Computed values

| Formula | Symmetry | Case | Theory | Remark | Result | experimental value |
|---|---|---|---|---|---|---|
| Cd2TeSe | I-42d | (102) surface | r2SCAN+rVV10 | - | surface energy 0.42 J/m2 | - |
| AcHO | #216 | - | r²SCAN | - | volume 17.1 Å³/atom | - |
| 2H-CuAlO2 | - | temperature: 300 | HSE | - | lattice thermal conductivity in its best direction at 300 K by the Boltzmann equation in HSE06 80.97 W/(m K); mean lattice thermal conductivity with one isotope of each element at 300 K by the Boltzmann equation in HSE06 62.59 W/(m K); share of the heat-carrying phonons' scattering that is by four-phonon collisions at 300 K by the Boltzmann equation in HSE06 6.0 %; free path beyond which half of the heat is carried at 300 K by the Boltzmann equation in HSE06 76.1 nm; lattice thermal conductivity along a at 300 K by the Boltzmann equation in HSE06 51.44 W/(m K); lattice thermal conductivity along b at 300 K by the Boltzmann equation in HSE06 51.44 W/(m K) | CuAlO2 (delafossite, R-3m): thermal conductivity = 3.5 W/(m K) (298 K) |
| TmScRh2Te2 | #11 | - | r2SCAN+rVV10 | 4f levels left out | calculated band gap 0.00 eV | - |
| LiCaTiTaO6 | #86 | gap: G0W0, wavelength: 365, pitch: 164, height: 292 | Meep, on r2SCAN with the gap of G₀W₀@r2SCAN | - | efficiency of a flat lens's zone at 365 nm 74 % | - |
| (001)-oriented ordered Mg0.5Cd0.5SnP2 surface | #82 | - | r2SCAN+rVV10 | may be polar | surface energy 1.00 J/m2 | - |
| Ti3NbN4 | Pm-3m | - | r²SCAN | - | net magnetic moment 0.00 μB/atom | - |
| ZnO | - | - | r²SCAN | - | density 5.72 g/cm³; energy above competing phases -971 meV/atom; cohesive energy 3.79 eV/atom | density = 5.7 g/cm³ (zincite), cohesive energy = 728.18 kJ/mol, or 3.7735 eV per atom (atomisation enthalpy at 298 K) |
| orthorhombic SrCuO2 | - | - | r2SCAN+U | without scattering by spins | lattice thermal conductivity along a at 300 K by the Boltzmann equation in r2SCAN+U 5.24 W/(m K); lattice thermal conductivity along b at 300 K by the Boltzmann equation in r2SCAN+U 6.38 W/(m K); lattice thermal conductivity along c at 300 K by the Boltzmann equation in r2SCAN+U 11.25 W/(m K); lattice thermal conductivity in its best direction at 300 K by the Boltzmann equation in r2SCAN+U 11.25 W/(m K); mean lattice thermal conductivity with one isotope of each element at 300 K by the Boltzmann equation in r2SCAN+U 7.65 W/(m K) | - |
| CsHf2Zr4Si3Te6 | #12 | - | r2SCAN, from the Fermi surface | - | mean plasma frequency 2.96 eV | - |
| LiBeP | F-43m | - | r2SCAN+rVV10 | - | shear modulus 63 GPa; Young's modulus 150 GPa | - |
| Co2GaRh3S8 | R-3m | - | HSE | - | calculated band gap 1.43 eV | - |
| ullmannite-type IrSbSe | #198 | - | r2SCAN with the gap of HSE06, with independent particles | - | film's extinction coefficient k at 365 nm 2.49; film's refractive index n at 365 nm 4.35 | - |
| ScNiZnAl | #216 | - | r²SCAN | - | density 5.56 g/cm³; energy above competing phases 63 meV/atom; cohesive energy 3.94 eV/atom; states at Fermi level 0.44 per eV per atom | - |
| zinc-blende InAs | F-43m | - | HSE06+D3 | - | calculated least direct gap 0.60 eV; density 5.76 g/cm³; energy above competing phases -219 meV/atom | band gap = 0.35 eV (zincblende, 300 K), density = 5.67 g/cm³ (zincblende, 300 K) |
| B22P3S4 | #164 | - | HSE | - | calculated band gap 3.94 eV | - |
| ZnGa4P4S | #160 | temperature: 300 | Boltzmann equation in the hybrid HSE06 | - | mean lattice thermal conductivity at 300 K by the Boltzmann equation in HSE06 35.19 W/(m K); lattice thermal conductivity in its worst direction at 300 K by the Boltzmann equation in HSE06 31.89 W/(m K); ratio of the best direction's lattice thermal conductivity to the worst's at 300 K by the Boltzmann equation in HSE06 1.16; mean width of the phonons, as a share of their frequency, at 300 K by the Boltzmann equation in HSE06 0.82 %; share of the lattice thermal conductivity that is tunnelling between modes at 300 K by the Boltzmann equation in HSE06 0.40 % | - |
| NaCa2Y2AsS4 | #12 | - | r2SCAN+rVV10 | - | bulk modulus 64 GPa | - |
| LiBiS2 | #166 | - | G₀W₀@r2SCAN | - | calculated excess of the least direct gap over the band gap by G0W0, before the exciton 0.00 eV | - |
| (331)-oriented InP surface | - | - | r²SCAN | may be polar | surface energy 0.98 J/m2 | InP (F-43m): surface energy = 0.86 J/m² (single crystal, (110) face, indentation bend fracture) |
| Au7InGa3Rh3O14 | #147 | - | r²SCAN | - | volume 12.7 Å³/atom | - |
| C14 WBe2 | P63/mmc | - | r²SCAN | - | phonon-limited resistivity at 300 K along the best direction in r2SCAN 25.25 μΩ cm; ratio of the highest to the lowest resistivity by direction in r2SCAN 1.62; phonon-limited resistivity at 77 K by Ziman's formula in r2SCAN 2.91 μΩ cm; rise of the phonon-limited resistivity with temperature at 300 K in r2SCAN 0.465 % per K; Drude lifetime of the electrons at 300 K in r2SCAN 11.8 fs; plasma energy in r2SCAN 3.50 eV | - |
| VWReB6 | #166 | - | r2SCAN+rVV10 | - | volume 8.6 Å³/atom | - |
| Ir2MnSi | I4/mmm | - | r²SCAN | - | volume 13.4 Å³/atom | - |